Simulation summary

magnesium oxide (MgO), Ag-on-Mg substitution (Ag<sub>Mg</sub>), charge +1, spin 1, about Oh symmetry, nucleus: O with 5 Mg at 2.11 to 2.13 Å and 1 Ag at 2.15 Å, 2.15 Å from the atom with the most spin, mean of 6 alike / HSE06 / isotropic ¹⁷O hyperfine coupling a -26.1 MHz / axial ¹⁷O hyperfine coupling b (A∥ = a + 2b) -16.7 MHz / quadrupole coupling eQVzz/h of ¹⁷O -4.70 MHz / field-gradient asymmetry η 0.00 / net spin on the atom (in its Voronoi cell) 0.189 electrons / net s spin on the atom (in its PAW sphere) 0.008 electrons
outward diffusion of S at the Al-terminated γ-TiAl(110) surface, indices of the four-atom cell, 1.5 S atoms/nm², from its most stable site up to 2.15 Å deep to that on the surface / RPBE + harmonic transition-state theory on rescaled rev-vdW-DF2 geometries and vibrations (remark: not checked against measurements; metastable, as a structure with a displaced host atom lies lower; the saddle leads to a state with a displaced host atom) / log10 of the rate constant in s⁻¹ (200 °C) 5.4 / log10 of the rate constant in s⁻¹ (300 °C) 6.8 / log10 of the rate constant in s⁻¹ (400 °C) 7.7
a Si vacancy with added 2 H near the interface of pseudomorphic Si0.75Ge0.25 on Si(001), 3.4 Å into the Si from interface 1 / HSE06 (remark: one site in one model; not checked against measurements) / binding energy (positive if bound) relative to 2 free H atoms (charge +2 before and after) 5.81 eV / binding energy (positive if bound) relative to 2 free H atoms (charge +1 before and after) 5.99 eV / binding energy (positive if bound) relative to 2 free H atoms (charge -1 before and after) 5.98 eV / binding energy (positive if bound) relative to 2 free H atoms (charge -2 before and after) 5.55 eV / binding energy (positive if bound) relative to 2 free H atoms (Fermi level at the CBM of Si0.75Ge0.25) 5.67 eV
4H-SiC [P6<sub>3</sub>mc, hexagonal], pair made of a vanadium-on-Si substitution and a C antisite on the Si site, 4H polytype, charge -1, C1 symmetry, atom: the defect's C, with 4 C as neighbours / r²SCAN (remark: the defect has a further local mode, which wasn't calculated) / single-atom (Einstein) wavenumber (stiffest axis, with all other atoms held) 732 cm-1 / single-atom (Einstein) wavenumber (middle axis, with all other atoms held) 681 cm-1 / single-atom (Einstein) wavenumber (softest axis, with all other atoms held) 669 cm-1
cyclo[CH(SiCl<sub>2</sub>)CHCHCHCH](ads) → cyclo[CH(SiCl)CHCHCHCH](ads) + Cl(ads) on Si-terminated HfSi(210) (axis convention b < c < a) / harmonic transition-state theory on optB88-vdW//rev-vdW-DF2 (remark: the same calculation in rev-vdW-DF2 missed its lab check on barriers) / log10 of the forward rate constant in s⁻¹ (200 °C) 12.4 / log10 of the forward rate constant in s⁻¹ (300 °C) 12.4 / log10 of the forward rate constant in s⁻¹ (400 °C) 12.5 / log10 of the backward rate constant in s⁻¹ (300 °C, per site at unit coverages) 8.6
tungsten carbide (WC) [P-6m2, hexagonal], Pd diffusion by exchange with a vacancy, on W's site, paired with a vacancy of W / r²SCAN / Bader charge of Pd (in the lowest state) 0.23 e / magnetic moment of Pd (in the lowest state) 0 μB / relaxation volume (in the lowest state) -1.1 Å³ / shortest Pd-C distance (in the lowest state) 2.18 Å
alpha-SnO [P4/nmm], Y on Sn's site next to interstitial H, charge 0 / r²SCAN (remark: such values missed their lab check, which had only other elements) / initial-state Sn 3d binding-energy shift from the perfect crystal (mean over 4 atoms 3.1 Å from the defect's centre) 0.05 eV / initial-state Sn 3d binding-energy shift from the perfect crystal (one atom 4.1 Å from the defect's centre) 0.02 eV / initial-state Sn 3d binding-energy shift from the perfect crystal (one atom 4.2 Å from the defect's centre) 0.04 eV
prereaction complex for the insertion WOF<sub>4</sub>(g) + SiHCl(g) → WO(SiHClF)F<sub>3</sub>(g), singlet / PBE0-D3(BJ)//ωB97X-D3(BJ) (remark: not checked against measurements) / enthalpy at 298 K relative to the separated reactants -63.2 kJ/mol
Al diffusion along the Σ11 (113)[1-10] symmetric tilt grain boundary in fcc Ir / PBEsol (remark: the same calculation in r2SCAN missed its lab check) / energy of the substitutional Al above the most stable state of Al there 0.00 eV / energy of the pair of substitutional Al and a vacancy on Ir sites above the most stable state of Al there 1.53 eV
α-cristobalite SiO2(101) with 4.9 single silanols per nm², band of the O-H stretch of weakly hydrogen-bonded OH bonded to Si (one mode per cell) at the reacting site after the step Si-O-H* + HfCl4 → Si-O-HfCl3* + HCl (earlier: SiCl4 binds at O-H and loses Cl as HCl, then H2O replaces the grafted group's Cl with OH, releasing HCl (three times)), 1.6 nm² cell / PBEsol (remark: not checked against measurements; the product may have lower forms; rough, from few k-points) / infrared intensity (per cell, summed over both in-plane directions) 930 km/mol
gas-phase protolysis MoH2Cp2 + H2O2 → MoH(OOH)Cp2 + H2 / transition-state theory with Eckart tunneling on ωB97M-V//ωB97X-D3(BJ) (remark: this method missed its lab check on rates) / log10 of the rate constant in cm³ molecule⁻¹ s⁻¹ (100 °C, high-pressure limit) -41.6 / log10 of the rate constant in cm³ molecule⁻¹ s⁻¹ (200 °C, high-pressure limit) -35.7 / log10 of the rate constant in cm³ molecule⁻¹ s⁻¹ (300 °C, high-pressure limit) -31.8 / log10 of the rate constant in cm³ molecule⁻¹ s⁻¹ (400 °C, high-pressure limit) -29.0
polar orthorhombic (Pca21) HfO<sub>2</sub> with Sr on 6.25% of the cation sites and compensating vacancies on 3.12% of the O sites, (001) film at -2% biaxial strain, one quasi-random Hf30Sr2O62 cell, lowest unconstrained path found for polarization reversal in 32 formula units / LDA (remark: not checked against measurements; the path passes a structure below both polar states) / switching barrier 14.2 meV per formula unit
Si<sub>2</sub>Cl<sub>6</sub> adsorbate on Co/Si-terminated CoSi(100) with a preadsorbed iPr-amd density of 1.3 nm⁻², 1.56 nm² cell, iPr-amd: N,N'-diisopropylacetamidinate / RPBE//rev-vdW-DF2 (remark: the same calculation in rev-vdW-DF2 missed its lab check on clean surfaces) / adsorption energy (negative if bound) 1.37 eV
tantalum aluminum carbide (Ta<sub>2</sub>AlC) [P6<sub>3</sub>/mmc, hexagonal], interstitial Sn diffusion / PBEsol on r2SCAN geometries (remark: not checked against measurements) / migration barrier (within the (001) plane) 1.08 eV / upper bound on the migration barrier (in all three dimensions) 10.62 eV / solution energy at the highest saddle (against bulk Sn) 3.69 eV
Al(N(CH<sub>3</sub>)<sub>3</sub>)* → Al* + N(CH<sub>3</sub>)<sub>3</sub>* on Al-terminated NiAl(100) / harmonic transition-state theory on rev-vdW-DF2 (remark: this method missed its lab check on barriers) / log10 of the forward rate constant in s⁻¹ (200 °C) 4.8 / log10 of the forward rate constant in s⁻¹ (300 °C) 6.4 / log10 of the forward rate constant in s⁻¹ (400 °C) 7.4 / log10 of the backward rate constant in s⁻¹ (300 °C, per site at unit coverages) 6.9
gallium nitride (GaN), F–Mn defect pair (F<sub>i</sub>–Mn<sub>Ga</sub>), charge -1, spin 2, about Cs symmetry, nucleus: Ga with 4 N at 1.89 to 1.96 Å, 3.22 Å from the atom with the most spin, mean of 2 alike / r2SCAN on HSE06 geometries / quadrupole coupling eQVzz/h of ⁶⁹Ga -13.0 MHz / net spin on the atom (in its Voronoi cell) 0.009 electrons
Mo [Im-3m, cubic], cleavage along a (100) plane doped with In at Mo sites, 2.52 In per nm² or 1 per 4 primitive cells of the plane, neutral cell, cut between atomic planes 1.58 Å apart / r²SCAN (remark: this method missed its lab check; r2SCAN probably overstates the clean faces' magnetism) / change in the relaxed work of separation per In atom (its segregation energy from the crystal to the new surface, negative if it embrittles) -2.95 eV / relative change in the relaxed work of separation (from the pure crystal's) -17.5 %
germanium-doped InSb (F-43m) with a dopant concentration of 4.5×10²⁰ atoms/cm³ (3.12% of the antimony replaced), periodic array of neutral dopants, at the undoped r2SCAN+rVV10 lattice, no spin-orbit coupling / LAK on r2SCAN geometries (remark: not checked against measurements) / dopant scattering potential for holes (rms matrix element times cell volume, between states 0.48 Å⁻¹ apart and 0.25 eV from the band edge) 41 eV Å³
individual tin atom on a bare (0001)-oriented alpha-Al<sub>2</sub>O<sub>3</sub> substrate / rev-vdW-DF2 (remark: the same calculation in r2SCAN+rVV10 missed its lab check on metal adatoms) / adsorption energy from the free atom (negative if bound) -1.990 eV
homogeneous gas-phase protolytic reaction between Ti(OH)<sub>3</sub>F and H<sub>2</sub>O producing Ti(OH)<sub>4</sub> and HF / transition-state theory with Eckart tunneling on CCSD(T)//ωB97X-D3(BJ) (remark: the same calculation in ωB97M-V missed its lab check on rates; its basis overbinds saddles with such heavy atoms, so the barrier is probably too low) / log10 of the rate constant in cm³ molecule⁻¹ s⁻¹ (100 °C, high-pressure limit) -18.6 / log10 of the rate constant in cm³ molecule⁻¹ s⁻¹ (200 °C, high-pressure limit) -17.6 / log10 of the rate constant in cm³ molecule⁻¹ s⁻¹ (300 °C, high-pressure limit) -16.9 / log10 of the rate constant in cm³ molecule⁻¹ s⁻¹ (400 °C, high-pressure limit) -16.4
hydroxylated monoclinic ZrO<sub>2</sub>(-111) surface (4.5 bridging OH/nm²), surface Zr atom (bonded to 6 O, and to N of the adsorbate; 1.2 Å below the adsorbate-free surface's top heavy atom) beside the adsorbed product of the step O-Zr(C5H5)(NMe2)2* → O-Zr(C5H5)(NMeCH2)* + HNMe2 (earlier: ZrCp(NMe2)3 binds at O-H and loses NMe2 as HNMe2), coverage 0.75 per nm² / r2SCAN on r2SCAN+rVV10 geometries (remark: the product may have lower forms) / Bader charge of Zr (ground state) 2.65 e
amorphous multicomponent oxide with In, Ga and Zn cations in a mole ratio of 1:2:1, O atom (bonded to 1 In, 1 Ga and 1 Zn at 1.83 to 2.13 Å), defect-free, quenched sample 6 / r²SCAN (remark: such values missed their lab check; a learned potential made the glass) / quadrupole coupling C_Q of ¹⁷O 4.75 MHz / field-gradient asymmetry η 0.85
Cl on O's site in amorphous In-Ga-Zn oxide (In:Ga:Zn = 3:1:1), at an O site originally bonded to Zn at 1.96 Å, Zn at 2.06 Å, In at 2.08 Å, Zn at 2.14 Å / HISS (remark: a learned potential made the glass; not checked against measurements; one site in one model) / Fermi level, counted upwards from the conduction band minimum, at which the ion takes two electrons and parts into a neutral O vacancy and a distant ion (charge +1) 0.60 eV
bare In<sub>2</sub>O<sub>3</sub>(111) (bixbyite, Ia-3), band of the Hf-O stretch of O bonded to Hf and two In (one mode per cell) at the reacting site after the step HfCl4 → HfCl3* + Cl*, 1.8 nm² cell / rev-vdW-DF2 (remark: the product may have lower forms) / mean length of the stretching bonds 2.009 Å
amorphous InGaO_x (In/Ga = 2/1), O atom (bonded to 3 In; 3.80 Å from the defect) at two interstitial H from a split H2 (charge 0; as one H on metal and a hydroxyl; the metals nearest to either H are In at 1.7 Å, Ga at 2.5 Å, In at 2.7 Å, In at 2.8 Å and In at 3.0 Å) / r²SCAN (remark: not checked against measurements; a learned potential made the glass; with the core hole its sign may differ) / initial-state O 1s binding-energy shift (relative to its element's mean in the defect-free film) -0.33 eV / initial-state O 1s binding-energy shift (relative to the same atom without the defect) 0.07 eV
aqueous-phase scission of the silicon–oxygen bond in Si(OSiH<sub>3</sub>)<sub>3</sub>-OH (a molecular model for SiO<sub>2</sub>) by NH<sub>3</sub>, 3 further explicit waters, etchant at 1 mol/L, associative path / B3LYP-D4/C-PCM (remark: this method missed its lab check) / Gibbs energy rise at 25 °C (between the two points that set ωB97M-V's barrier) 135.0 kJ/mol
thermal (non-plasma) ALD of Mo<sub>2</sub>N on the Mo/N-terminated β-Mo<sub>2</sub>N(001) surface, MoI<sub>4</sub> first, then H<sub>2</sub>, then NH<sub>3</sub>, doses: 10 Pa for 2 s then 100 Pa for 10 s then 100 Pa for 10 s, with 5 s purges / a mean-field microkinetic model on rev-vdW-DF2 (worse than guessing on published processes) (remark: this model missed its lab check; the model lacks some of a nitride's states, so a lack of growth may be false; growth from the precursor alone may be false; saturation is unsure, as dense layers rebuild the surface; no growth of Mo2N; that may be false, as this functional puts deposition too far uphill) / net Mo growth per cycle (100 °C) 0.00 atoms/nm² / net N growth per cycle (100 °C) 0.00 atoms/nm² / net Mo growth per cycle (200 °C) 0.032 atoms/nm² / net N growth per cycle (200 °C) 0.032 atoms/nm²
amorphous As<sub>2</sub>Se<sub>3</sub> network, one NH3 molecule, at one cell's lowest site, centred 1.93 Å from the nearest atom of the undisturbed glass, closest contact N to As 2.05 Å, at rest / r2SCAN+rVV10 (remark: a learned potential made the glass; bonds of the glass change) / Bader charge of the molecule 0.18 e / longest bond length in the molecule 1.035 Å / largest displacement of an atom of the glass 1.23 Å / strain energy of the glass 0.80 eV
amorphous multicomponent oxide with In, Ga and Zn cations in a mole ratio of 4:1:1, In atom (bonded to 4 O and 1 H; to 5 O without the defect; 1.83 Å from the defect) at an O vacancy with one H 2.9 Å away (charge -1; as H on metal; the missing O was bonded to 3 In and 1 Zn; the metals nearest to the vacant site are In at 1.9 Å, In at 2.1 Å, Zn at 2.2 Å, In at 2.2 Å and In at 3.6 Å) / r²SCAN (remark: not checked against measurements; a learned potential made the glass; it may ionize in a larger cell; metals trap two of the electrons, and in HSE06 such forms are almost never as stable as charge +1; without the cell's charged background, about 0.2 eV higher per unit of positive charge; with the core hole its sign may differ) / initial-state In 1s binding-energy shift (relative to its element's mean in the defect-free film) 0.33 eV / initial-state In 1s binding-energy shift (relative to the same atom without the defect) -0.30 eV
amorphous GaZnO_x (Ga/Zn = 1/5), Zn atom (with a share of the trapped electrons; neighbours O at 1.94, 2.02 and 2.06 Å; nearest metal Zn at 2.38 Å; 2.4 Å from the defect) at interstitial H (charge -1; as a hydroxyl; nearest metals Zn at 2.3 Å, Zn at 2.3 Å, Zn at 2.4 Å, Zn at 2.4 Å and Zn at 2.5 Å) / r2SCAN ΔSCF (remark: not checked against measurements; a learned potential made the glass; it may ionize in a larger cell; metals trap two of the electrons, and in HSE06 such forms are almost never as stable as charge +1; includes a lasting rearrangement of the glass; without the cell's charged background, about 0.2 eV higher per unit of positive charge) / core-level Zn 2p binding-energy shift (relative to its element's mean in the defect-free film) -0.58 eV
adsorbed SiH<sub>2</sub>I on the silicon-terminated (110) surface of Mo<sub>3</sub>Si already bearing 3.0 CO per square nanometer, 1.35 nm² cell / r2SCAN+rVV10//rev-vdW-DF2 (remark: the same calculation in rev-vdW-DF2 missed its lab check on clean surfaces; an adsorbed state may be short-lived) / formation energy (against SiH4(g), HI(g) and H2(g)) -2.15 eV
Al(C<sub>2</sub>H<sub>5</sub>) adsorbed on η2-CuAl(001) terminated by Al and Cu (axes b < c < a) / rev-vdW-DF2 (remark: this method missed its lab check) / formation energy (against Al(s), CH4(g) and H2(g)) 1.00 eV